Computed values

Task: estimate the the study of doping limits (r2SCAN, against HSE06's band edges) result for tetragonal AgIn2SbTe2 in I-4m2.
Answer: n-type doping limit below the conduction-band bottom -0.41 eV, p-type doping limit above the valence-band top 0.17 eV and lower doping limit -0.41 eV

Task: estimate the r2SCAN+rVV10 result for triclinic Zn3Bi4Sb2 in P-1.
Answer: density 8.55 g/cm³, energy above competing phases 143 meV/atom, cohesive energy 2.20 eV/atom and states at Fermi level 0.28 per eV per atom

Task: estimate the DFT (r2SCAN) result for tetragonal YCo2Ge2 in I4/mmm.
Answer: density 7.40 g/cm³, energy above competing phases -67 meV/atom, cohesive energy 4.82 eV/atom and states at Fermi level 0.49 per eV per atom

Task: estimate the DFT (r2SCAN) result for orthorhombic MnGaAl3 in Imma.
Answer: bulk modulus 84 GPa

Task: estimate the r2SCANh result for Lu7BiTa8O32 in C2.
Answer: density 9.76 g/cm³ and energy above competing phases 7 meV/atom

Q: What does DFT (r2SCAN) give for the (010) surface of monoclinic Hf8C4N3 in C2/m (remark: on the Hf2CN side of (010), O next to Hf, H to C)?
A: The energy of H2O's fragments side by side in r2SCAN is -1.82 eV.

Task: estimate the DFT (r2SCAN) result for a neutral N vacancy defect (VN) in tetragonal HfMoN in P4/nmm (N-rich).
Answer: formation energy 3.61 eV

Task: estimate the HSE06, of the electrons alone, at long wavelengths result for monoclinic U2V2O11 in P21/c.
Answer: birefringence 0.137 and refractive index 1.806

Task: estimate the DFT (r2SCAN) result for interstitial Cl in NiGe2 in Cmce (remark: with the framework broken).
Answer: binding energy of one added Cl atom -2.57 eV

Q: What does r2SCAN+rVV10, without spin-orbit coupling, over all directions give for ScPS4 in P-1?
A: The mean electron effective mass is 1.24 m_e.

Task: estimate the DFT (r2SCAN) result for the (112) surface of orthorhombic YRu2SiC in Cmcm.
Answer: surface energy 1.78 J/m2

Q: What does DFT (PBEsol) give for rhombohedral Fe7Ge3 in R-3m?
A: The density is 9.03 g/cm³, the energy above competing phases is 21 meV/atom and the states at Fermi level is 0.62 per eV per atom.

Q: What does the RPA on formation and cohesion (on r2SCAN's orbitals) give for MnFe2Co3 in P4/mmm (remark: from α-Mn and ferromagnetic hcp Co)?
A: The formation energy by the RPA is -0.09 eV per atom.

Q: What does r2SCANh give for tetragonal Zn16GeSi7O32 in I-4?
A: The volume is 11.3 Å³/atom.

Task: estimate the r2SCAN, against HSE06's band edges result for a Pt-on-Ti substitution (PtTi) in orthorhombic TiGeO4 in Cmmm.
Answer: defect's donor level, below the conduction-band bottom 2.09 eV and defect's deepest level, from the nearer band edge 0.80 eV

Task: estimate the r2SCANh result for triclinic Ag7CuGa8Se8S8 in P1.
Answer: calculated band gap with spin-orbit coupling 1.74 eV, density 5.19 g/cm³ and energy above competing phases 13 meV/atom

Task: estimate the DFT (r2SCAN) result for rhombohedral LaNi2Si in R-3m.
Answer: net magnetic moment 0.00 μB/atom

Q: What does DFT (r2SCAN) give for interstitial Ag (Ag_i) in zinc-blende GeSi?
A: The volume that one added Ag atom takes up is 14.7 Å³ and the change of the cell's net moment with one Ag atom added is 0.00 μB.

Task: estimate the DFT (r2SCAN) result for the (21-31) surface of C40 TaSi2 in P6422.
Answer: surface energy 2.28 J/m2

Task: estimate the DFT (r2SCAN) result for the (210) surface of TiFeSb in F-43m.
Answer: work function 3.90 eV

Task: estimate the HSE06+D3 result for monoclinic Cu2CdSnTe3S in Cm.
Answer: volume 26.6 Å³/atom

Task: estimate the DFT (r2SCAN) result for rhombohedral LiUO3 in R3c.
Answer: volume 12.8 Å³/atom

Task: estimate the the study of doping limits (r2SCAN, against HSE06's band edges) result for rhombohedral NaSr3NbO6 in R-3c.
Answer: n-type doping limit below the conduction-band bottom 0.30 eV and p-type doping limit above the valence-band top 0.85 eV

Task: estimate the DFT (r2SCAN) result for orthorhombic Hf2ZnAl5 in Pbam.
Answer: density 7.01 g/cm³, energy above competing phases 9 meV/atom, cohesive energy 4.47 eV/atom and states at Fermi level 0.28 per eV per atom